- CaMgGe [Pnma]: r²SCAN density 3.29 g/cm³, energy above competing phases -94 meV/atom, cohesive energy 3.22 eV/atom
- RhAu7 [Fm-3m]: r2SCAN+rVV10 density 18.37 g/cm³, energy above competing phases 70 meV/atom, cohesive energy 3.99 eV/atom, states at Fermi level 0.58 per eV per atom
- Cd2Si2AsP3 [C2]: r²SCAN density 4.26 g/cm³, energy above competing phases 3 meV/atom, cohesive energy 3.33 eV/atom
- LaPd2Au [Pmma]: r²SCAN density 11.07 g/cm³, energy above competing phases 23 meV/atom, cohesive energy 4.67 eV/atom, states at Fermi level 0.27 per eV per atom
- La2Ti2O7 [Cmc21]: r²SCAN density 5.78 g/cm³, energy above competing phases 7 meV/atom, cohesive energy 7.01 eV/atom [experiment: La2Ti2O7 (monoclinic layered perovskite, P21): density 5.78 g/cm³ (theoretical density from unit cell)]
- Cd7Zn8GeSe8S8 [P1]: r²SCAN density 4.92 g/cm³, energy above competing phases 103 meV/atom, cohesive energy 2.82 eV/atom
- HgAsP [R3m]: r2SCAN+rVV10 density 6.85 g/cm³, energy above competing phases 63 meV/atom, cohesive energy 2.39 eV/atom
- CaB2C6 [P6/mmm]: r²SCAN density 2.15 g/cm³, energy above competing phases 34 meV/atom, cohesive energy 6.90 eV/atom, states at Fermi level 0.04 per eV per atom
- Ti2CuSi2 [C2/m]: r²SCAN density 5.06 g/cm³, energy above competing phases 33 meV/atom, cohesive energy 5.15 eV/atom, states at Fermi level 0.51 per eV per atom
- LaMoO4 [C2/c]: r²SCAN density 6.01 g/cm³, energy above competing phases 33 meV/atom, cohesive energy 6.37 eV/atom
- Zr3Ti2Ga3 [P63/mcm]: r²SCAN density 6.43 g/cm³, energy above competing phases -8 meV/atom, cohesive energy 4.95 eV/atom, states at Fermi level 0.62 per eV per atom
- CaMg30TiO32 [P4/mmm]: r2SCAN+U density 3.63 g/cm³, energy above competing phases 32 meV/atom